We ran PBE+D3(BJ) on WReS2Te2 [P-6m2] and found that its mass density is 9.165 g cm⁻³, its mean nearest-neighbour (NN) spacing is 2.558 Å, its lattice parameter a is 3.379 Å, its unit-cell edge length c is 12.63 Å and its avg. NN distance at the W site (6 neighbors) is 2.708 Å.

When monoclinic HfSiN2O [Cc] is calculated with LDA, the mass density is 5.626 g cm⁻³, the mean nearest-neighbour (NN) spacing is 1.717 Å, the lattice parameter a is 9.993 Å, the lattice constant b is 5.579 Å, the unit-cell edge length c is 5.309 Å and the cell angle beta (conventional cell) is 91.34 degrees.

When rhombohedral TiSSe [R3m] is calculated with r2SCAN+D3(BJ), the mass density is 4.240 g cm⁻³, the mean nearest-neighbour (NN) spacing is 2.476 Å, the lattice parameter a is 3.404 Å, the unit-cell edge length c is 18.61 Å and the avg. NN distance at the Ti site (6 neighbors) is 2.502 Å.

When Ba2ZnSO6 [Fm-3m] is calculated with PBE, the mass density is 6.215 g cm⁻³, the mean nearest-neighbour (NN) spacing is 2.007 Å, the lattice parameter a is 7.938 Å and the avg. NN distance at the S site (6 neighbors) is 1.744 Å.

We ran PBEsol on trigonal Ga3AlN2As2 [P3m1] and found that its mass density is 5.258 g cm⁻³, its mean nearest-neighbour (NN) spacing is 2.087 Å, its lattice parameter a is 3.544 Å, its unit-cell edge length c is 12.02 Å and its avg. NN distance at the N site (4 neighbors) is 2.062 Å.

We ran PBEsol on orthorhombic In3BAs3Bi [Amm2] and found that its mass density is 7.012 g cm⁻³, its mean nearest-neighbour (NN) spacing is 2.487 Å, its lattice parameter a is 3.259 Å, its lattice constant b is 9.478 Å, its unit-cell edge length c is 12.10 Å and its avg. NN distance at the B site (4 neighbors) is 2.071 Å.

We ran PBE on tetragonal IrCoAl2 [P4/mmm] and found that its mass density is 9.965 g cm⁻³, its mean nearest-neighbour (NN) spacing is 2.522 Å, its lattice parameter a is 2.950 Å, its unit-cell edge length c is 5.841 Å and its avg. NN distance at the Ir site (14 neighbors) is 2.744 Å.

When tetragonal CoRuSi2 [P4/mmm] is calculated with PBEsol, the mass density is 7.808 g cm⁻³, the mean nearest-neighbour (NN) spacing is 2.439 Å, the lattice parameter a is 2.882 Å, the unit-cell edge length c is 5.536 Å and the avg. NN distance at the Ru site (14 neighbors) is 2.656 Å.